First-principles data

TiSi2 (titanium disilicide) in Cmcm, Ag-on-Si substitution (Ag_{Si}), most favorable crystallographically distinct site / RPBE on r2SCAN geometries (remark: not checked against measurements) / Ag impurity formation energy, referenced to bulk Ag and bulk Si 0.81 eV
interstitially incorporated Sb in amorphous W2C, atom relaxed after insertion at the largest voids, unweighted mean over sites / r²SCAN (remark: not checked against measurements; a learned potential made the glass; an estimate, as the glass settled further at some sites) / E_sol vs. bulk Sb 2.70 eV
NbSi2 in P6222, interstitial Ir / optB86b-vdW on r2SCAN geometries (remark: not checked against measurements) / Ir defect formation energy (reference: elemental bulk Ir) 2.20 eV
W2C (ditungsten carbide) in P-31m, F bound to the W vacancy, F with 3 W and 1 C neighbors, incl. W vacancy formation, μ_F from HF with H2 as product, μ_W from pure W / PBEsol on rescaled r2SCAN geometries (remark: not checked against measurements) / solution energy without ZPE correction 3.00 eV / solution energy with zero-point vibrational energy (ZPVE) evaluated at the r2SCAN level 2.95 eV
NbAl3 (niobium trialuminide) in I4/mmm, Be-on-Nb substitution (Be_{Nb}), chemical potentials bounded by the elemental phases or spontaneous vacancy formation, competing compounds not considered / PBEsol on r2SCAN geometries (remark: not checked against measurements) / Be impurity formation energy in the Nb-rich limit, referenced to bulk Be 3.57 eV / Be impurity formation energy in the Al-rich limit, referenced to bulk Be 1.87 eV
interstitially incorporated Li in amorphous MoN, atom relaxed after insertion at the largest voids, unweighted mean over sites / RPBE on r2SCAN geometries (remark: not checked against measurements; a learned potential made the glass; the glass settled further at some sites) / E_sol vs. bulk Li -0.73 eV
AuAl2 in Fm-3m, K on Al's site, rich limits set by the pure elements or spontaneous vacancies, ignoring other compounds / optB86b-vdW on r2SCAN geometries (remark: not checked against measurements; may not be converged with the cell's size) / K impurity formation energy in the Au-rich limit, referenced to bulk K 2.33 eV / K impurity formation energy in the Al-rich limit, referenced to bulk K 2.99 eV
atomic Ga incorporated interstitially in silicon-rich a-SiN:H ([H] = 13 at.%), charge state 0, averaged over the lowest-energy site in each cell / PBEsol on r2SCAN geometries (remark: not checked against measurements; the glass is a bond-switching model) / E_sol vs. bulk Ga 1.67 eV / solution energy with a gas-phase Ga atom as reference -1.39 eV
RhSi (rhodium silicide) in Pnma, Ge-on-Rh substitution (Ge_{Rh}) / RPBE on r2SCAN geometries (remark: not checked against measurements) / Ge impurity formation energy, referenced to bulk Ge and bulk Rh 2.99 eV
interstitial Ni in organosilicate glass (SiCOH) with CH2 making up a quarter of the inter-silicon bridges, q = -1 e, Fermi level in mid-gap, arithmetic mean over the global-minimum sites of the cells / r2SCAN+rVV10 on r2SCAN geometries (remark: not checked against measurements; the glass is a bond-switching model) / E_sol vs. bulk Ni 4.14 eV / solution energy with a gas-phase Ni atom as reference -0.71 eV
Ta2N (ditantalum nitride) in P-31m, interstitial Mo atom (Mo_{i}) / optB86b-vdW on r2SCAN geometries (remark: not checked against measurements) / Mo defect formation energy (reference: elemental bulk Mo) 7.00 eV
one Sn interstitial in phosphorus-doped silica glass with one P per eight Si, q = +2 e, Fermi level in mid-gap, arithmetic mean over the global-minimum sites of the cells / HSE06 on r2SCAN geometries (remark: not checked against measurements; the glass is a bond-switching model) / solution energy with a gas-phase Sn atom as reference -1.30 eV
cubic scandium trialuminide in Pm$\bar{3}$m, aluminum-site bismuth, chemical potentials bounded by the elemental phases or spontaneous vacancy formation, competing compounds not considered / optB86b-vdW on r2SCAN geometries (remark: not checked against measurements) / Bi impurity formation energy in the Al-rich limit, referenced to bulk Bi 1.65 eV / Bi impurity formation energy in the Sc-rich limit, referenced to bulk Bi 1.01 eV
Ti2N in P42/mnm, Rh on Ti's site, rich limits set by the pure elements or spontaneous vacancies, ignoring other compounds / optB86b-vdW on r2SCAN geometries (remark: not checked against measurements) / Rh impurity formation energy in the Ti-rich limit, referenced to bulk Rh 2.04 eV / Rh impurity formation energy in the N-rich limit, referenced to bulk Rh -0.13 eV
an extra Co atom in amorphous SiO2 of ordinary density, built by bond switching, charge +2, Fermi level at mid-gap, mean over cells' lowest sites / r2SCAN+rVV10 on r2SCAN geometries (remark: not checked against measurements; the glass is a bond-switching model) / E_sol vs. bulk Co 3.77 eV / solution energy with a gas-phase Co atom as reference -1.12 eV
Ti3SiC2 (titanium silicon carbide) in P6_3/mmc, interstitial Re atom (Re_{i}) / r²SCAN (remark: not checked against measurements) / Re defect formation energy (reference: elemental bulk Re) 1.56 eV
amorphous Hf2Si2O5N2, one H2O molecule, at one cell's lowest site, centred 2.21 Å from the nearest atom of the undisturbed glass, closest contact H to O 1.48 Å / r2SCAN+rVV10 (remark: not checked against measurements; a learned potential made the glass; for the intact gas, which may also react with the glass) / energy of solution from the gas phase (negative if energetically favourable) -1.35 eV / zero-point energy correction to the solution energy 0.11 eV
Al3Ni2 in P-3m1, Cd-on-Ni substitution (Cd_{Ni}), chemical potentials bounded by the elemental phases or spontaneous vacancy formation, competing compounds not considered / optB86b-vdW on r2SCAN geometries (remark: not checked against measurements) / Cd impurity formation energy in the Ni-rich limit, referenced to bulk Cd 2.55 eV / Cd impurity formation energy in the Al-rich limit, referenced to bulk Cd 1.01 eV
MoN in Pnma, interstitial Ta / r²SCAN (remark: not checked against measurements; the perfect host can distort, which makes this less sure; it pushes an atom of Mo off its site) / Ta defect formation energy (reference: elemental bulk Ta) 7.00 eV
interstitially incorporated Ga in amorphous Ta50C25N25, atom relaxed after insertion at the largest voids, unweighted mean over sites / r²SCAN (remark: not checked against measurements; a learned potential made the glass; the glass settled further at some sites) / E_sol vs. bulk Ga 0.85 eV
interstitially incorporated Li in amorphous HfAl2O5, q = +1 e, Fermi level in mid-gap, arithmetic mean over the global-minimum sites of the cells / r2SCAN+rVV10 on r2SCAN geometries (remark: not checked against measurements; a learned potential made the glass; the glass settled further in some cells) / E_sol vs. bulk Li -2.49 eV / solution energy with a gas-phase Li atom as reference -4.11 eV
TaN in P-62m, C trapped at a vacancy of N, C next to 5 Ta, including the vacancy's formation, C taken from CH4 with release of H2, removed N referred to the pure element / RPBE on rescaled r2SCAN geometries (remark: not checked against measurements) / solution energy without ZPE correction 2.13 eV / solution energy with zero-point vibrational energy (ZPVE) evaluated at the r2SCAN level 1.61 eV
interstitial Y in a-Si:H with 10 at.% H, q = +1 e, Fermi level in mid-gap, arithmetic mean over the global-minimum sites of the cells / HSE06 on r2SCAN geometries (remark: not checked against measurements; a learned potential made the glass; the glass settled further in some cells) / solution energy with a gas-phase Y atom as reference -5.20 eV
N3Nb4 in I4/mmm, Bi-on-Nb substitution (Bi_{Nb}), most favorable crystallographically distinct site, rich conditions limited only by the pure elements or spontaneous vacancies, no other intermetallics or compounds included / optB86b-vdW on r2SCAN geometries (remark: not checked against measurements) / Bi impurity formation energy in the Nb-rich limit, referenced to bulk Bi 5.74 eV / Bi impurity formation energy in the N-rich limit, referenced to bulk Bi 3.73 eV
TaSi2 (tantalum disilicide) in P6_222, Ga-on-Ta substitution (Ga_{Ta}) / r²SCAN (remark: not checked against measurements) / Ga impurity formation energy, referenced to bulk Ga and bulk Ta 4.48 eV
NbC (niobium monocarbide) in Fm-3m, B bound to the Nb vacancy, relative to the defect-free crystal, B adjacent to 3 C, B2H6 as B source and H2 as by-product, pure Nb as reservoir for the removed Nb / r²SCAN (remark: not checked against measurements; the defect's cell may have distorted, which slightly raises its energy) / solution energy without ZPE correction 4.67 eV / dissolution energy including zero-point vibrational energy 4.34 eV
interstitially incorporated Au in amorphous W39Si23N38, atom relaxed after insertion at the largest voids, unweighted mean over sites / r²SCAN (remark: not checked against measurements; a learned potential made the glass; the glass settled further at some sites) / E_sol vs. bulk Au 0.74 eV
non-crystalline GeS2, one HF molecule, most stable location in one simulation box, center-to-nearest-atom distance in undisturbed glass: 3.19 Å, shortest contact: H···S 2.21 Å / PBE0-D3(BJ) on r2SCAN+rVV10 geometries (remark: not checked against measurements; a learned potential made the glass) / energy of solution from the gas phase (negative if energetically favourable) -0.42 eV
HfC (hafnium carbide) in Fm-3m, Mn-on-Hf substitution (Mn_{Hf}) / r²SCAN (remark: not checked against measurements) / Mn impurity formation energy, referenced to bulk Mn and bulk Hf 3.65 eV
an extra Ni atom in amorphous Y2Si2O7, charge -1, Fermi level at mid-gap, mean over cells' lowest sites / r²SCAN (remark: not checked against measurements; a learned potential made the glass) / E_sol vs. bulk Ni 3.00 eV / solution energy with a gas-phase Ni atom as reference -1.59 eV
non-crystalline LaAlO3, one He atom, at one cell's lowest site, centred 2.56 Å from the nearest atom of the undisturbed glass, closest contacts He to O 2.62 Å and He to O 2.63 Å / r2SCAN+rVV10 (remark: not checked against measurements; a learned potential made the glass) / energy of solution from the gas phase (negative if energetically favourable) 0.12 eV / zero-point energy correction to the solution energy 0.04 eV
interstitially incorporated Mo in amorphous Y2O3, q = +4 e, Fermi level in mid-gap, arithmetic mean over the global-minimum sites of the cells / r2SCAN+rVV10 on r2SCAN geometries (remark: not checked against measurements; a learned potential made the glass; the glass settled further in some cells) / E_sol vs. bulk Mo 0.53 eV / solution energy with a gas-phase Mo atom as reference -5.46 eV